Simulation summary

oxygen vacancy in amorphous In–Zn–O (In:Zn = 1:3), averaged over samples by r2SCAN + transition-state theory (remark: a learned potential made the glass; not checked against measurements) => activation energy of the defect's diffusivity at charge +2, 100 to 400 °C 1.21 eV
the gas-phase reaction BCl2(StBu) → BCl2(SH) + Me2C=CH2 by CCSD(T)//PBE0-D3(BJ) (remark: not checked against measurements) => ΔH_298K for the reaction 77.3 kJ/mol
orthorhombic LuCd3 (Cmcm), structure optimized with r2SCAN, axes chosen so that b > a > c by HSE06 + Boltzmann transport with a constant mean free path (remark: not checked against measurements) => transverse orbital magnetoresistance Δρ/ρ at Bλ = 100 T nm (averaged over three axes) 2.6 %, transverse orbital magnetoresistance Δρ/ρ at Bλ = 1000 T nm (averaged over three axes) 52 %, orbital LMR at B × MFP = 100 T nm (mean of three axes) 1.0 %, orbital LMR at B × MFP = 1000 T nm (mean of three axes) 17 %
Zr solute atom at the [1-10]-axis Σ3 symmetric tilt CSL boundary on the (111) plane of bcc Mo, replacing the least crowded molybdenum atom, one solute atom for every 0.69 nm² by r²SCAN (remark: this method missed its lab check) => ΔE_seg (bulk Mo substitutional reference, negative = exothermic segregation) -0.50 eV